transition-state theory on RPBE//r²SCAN+rVV10 predicts that the etch step (*N)3SiF + HF(g) + HF(g) → (*N)2SiF2 + *NH + HF(g) (HF breaking the Si-N back bond, with a second HF as the proton's relay) on amorphous Si3N4 slab bearing 4.3 NH2 and 4.3 NH per square nanometer of surface (at the Si that starts bonded to F at 1.61, N at 1.74, N at 1.74 and N at 1.75 Å, whose 1.74 Å bond breaks, 1.16 nm² cell) (remark: r2SCAN+rVV10 missed its lab check on barriers; a barrierless path may exist; a higher saddle may lie on the way; a lower path may exist; a proton is already shared or passed in the adsorbed state; its edge-sharing tetrahedra may be unusually reactive; one patch of a glass that a learned potential made; one site of one small amorphous model; the surface is metastable, as it has a lower form) has a log₁₀[k(25 °C)/s⁻¹] for reaction from the adsorbed complex of -24.6, a log₁₀[k(250 °C)/s⁻¹] for reaction from the adsorbed complex of -8.4 and a log₁₀[k(600 °C)/s⁻¹] for reaction from the adsorbed complex of 0.3.

DD-r²SCAN predicts that N on O's site next to a vacancy of O in monoclinic HfO2 in P21/c (on the O site with 3 Hf neighbours at a mean 2.08 Å and the O site with 3 Hf neighbours at a mean 2.08 Å, net spin 1 μB at charge +2 and 0 μB at charge +1, in a metastable form at charge +1) (remark: one charge is never the lowest (negative U); the host also self-traps holes; such barriers missed their lab check, and real ones can be far lower) has a Marcus hole-capture barrier, q = +1 of 0.26 eV.

r²SCAN with HSE06 band edges gives interstitial Ag in alpha-Ga2O3 in R-3c (in the growth that favours it most, with chemical potentials relative to the elements of 0 eV for Ag) (remark: a lower state may be missing; not checked against measurements) an E_f(q = +2, E_F = E_VBM) of 1.02 eV, an E_f(q = +1, E_F = E_VBM) of 3.01 eV and an energy of defect formation with the Fermi level at the gap centre of 5.33 eV.

rev-vdW-DF2 gives an ordered monolayer of the carboxylic acid C13H26O2 (R-COOH → RCOO* + H*, R = dodecyl, H* on a surface anion) on clean AlN(10-10) surface (4.32 molecules per nm², 2 per cell) (remark: this kind of calculation missed its lab check) a monolayer thickness d between the uppermost atoms of the uncoated substrate and of the molecules, neglecting H of 14.9 Å.

rev-vdW-DF2 gives an ordered monolayer of the alcohol C4H10O (R-OH → RO* + ½ H2, R = butyl) on clean TiN(100) surface (3.2 molecules per nm², 2 per cell) a number of gauche torsions along the tails, N_g of 0 per cell, a mean number of surface anchoring bonds of 1 per molecule and an average O–Ti bond length (molecule–surface) of 1.85 Å.

PBEsol on HSE06 geometries predicts that the O vacancy paired with Sc on the Hf site in HfZrO4 in Pc (polar orthorhombic phase, Hf and Zr in alternate (001) planes, charge 0, spin 1/2, on the O site with 2 Hf and 1 Zr at a mean 2.11 Å, about C1 symmetry, nucleus: Sc with 6 O at 2.11 to 2.29 Å, part of the defect, 3.91 Å from the atom with the most spin) has an integrated spin magnetization in the atom's Voronoi volume of 0.194 electrons.

r²SCAN-D4/SMD//B3LYP-D4 with no outer waters gives the complexation equilibrium [VO(H2O)5]²⁺ + C2H6O7P2²⁻ ⇌ [VO(C2H6O7P2)(H2O)3] + 2 H2O in water (ligand, in any protonation state: 1-hydroxyethane-1,1-diphosphonate) (remark: the same calculation in ωB97M-V/SMD missed its lab check; the method's mean absolute error on like measurements is 10.1 log units) a binding constant expressed as log10 K at 25 °C of 20.1.

PBEsol on rescaled r²SCAN geometries predicts that the substitutional Mn-Mn pair on Ru sites in Ru in P6_3/mmc (96-site supercell) (remark: the same calculation in r2SCAN missed its lab check on indium's pairs in Cu and Ag; the functionals find different magnetic states) has a binding energy of the lowest-energy configuration found (positive = attractive) of 0.014 eV.